Simulation summary

Within r²SCAN, CoFeN2 (I-42d) is found to have a maximum on-site magnetic moment of 2.67 μB, a saturation magnetisation μ_0M_s of 0.00 T and a magnitude of the spin polarization at the Fermi level of 0.0 %.
FeTeCl7 (R3m) was studied in GGA-PBE, where its maximum on-site magnetic moment equals 3.57 μB, its saturation magnetisation μ_0M_s equals 0.00 T and its FM stabilisation energy against the most favourable competing order equals -3 meV per magnetic atom.
Ca$_8$Ge (Fm$\bar{3}$m, no. 225) was studied in GGA-PBE, where its theoretical band gap equals 0.00 eV.
Within r²SCAN, Sn$_3$NbTh$_3$Sb$_2$ (P6$_3$/mcm, no. 193) is found to have a ΔE$_f$ of -0.66 eV/atom.
Within r2SCAN+U, Cs8Mn5F24 (P4/mmm) is found to have a maximum on-site magnetic moment of 4.19 μB, a saturation magnetisation μ_0M_s of 0.05 T and a FM stabilisation energy against the most favourable competing order of -10 meV per magnetic atom.
Fe$_4$O$_3$H$_3$Br$_5$ (P1, no. 1) was studied in r²SCAN (remark: the magnetic order is undecided), where its maximum on-site magnetic moment equals 3.39 μB, its saturation magnetisation μ_0M_s equals 0.35 T and its FM stabilisation energy against the most favourable competing order equals -2 meV per magnetic atom.
SrCsF$_3$ (Im$\bar{3}$, no. 204) was studied in HSE, where its theoretical band gap equals 8.45 eV.
The (0001) surface of LiNdS2 (R-3m) was studied in r²SCAN (remark: 4f levels left out), where its VBM depth below vacuum equals 5.17 eV.
MoNi4Pd4 (I4/mmm) was studied in GGA-PBE, where its maximum on-site magnetic moment equals 0.20 μB, its saturation magnetisation μ_0M_s equals 0.07 T, its magnitude of the spin polarization at the Fermi level equals 37 % and its FM stabilisation energy against the most favourable competing order equals 0.9 meV per magnetic atom.
Fe$_2$Zn$_2$K$_3$S$_6$ (C2/m, no. 12) was studied in r²SCAN, where its mean atomic volume equals 23.7 A^3/atom.
Within r²SCAN, MgHf (Pm-3m) is found to have a mean atomic volume of 21.0 A^3/atom.
Within r²SCAN, LiMn2Al (F-43m) is found to have a maximum on-site magnetic moment of 3.73 μB, a saturation magnetisation μ_0M_s of 0.03 T, a magnitude of the spin polarization at the Fermi level of 17 % and a FM stabilisation energy against the most favourable competing order of -399 meV per magnetic atom.